Simulation summary

4H-SiC, nearest-neighbor O_i–P_Si pair, 4H polytype, charge +1, on the Si site with 4 C at 1.88 to 1.89 Å and the C site with 4 Si at 1.88 to 1.90 Å / r²SCAN (remark: such values missed their lab check) / initial-state C 1s binding-energy shift from the perfect crystal (one atom 2.8 Å from the defect's centre, the lower in value of 2 sorts there) 0.38 eV / initial-state C 1s binding-energy shift from the perfect crystal (one atom 2.8 Å from the defect's centre, the higher in value of 2 sorts there) 1.11 eV / initial-state Si 2p binding-energy shift from the perfect crystal (one atom 2.9 Å from the defect's centre) 0.57 eV / initial-state C 1s binding-energy shift from the perfect crystal (one atom 3.0 Å from the defect's centre) 0.39 eV / initial-state Si 2p binding-energy shift from the perfect crystal (one atom 3.2 Å from the defect's centre) 0.59 eV / initial-state C 1s binding-energy shift from the perfect crystal (one atom 3.5 Å from the defect's centre) -0.03 eV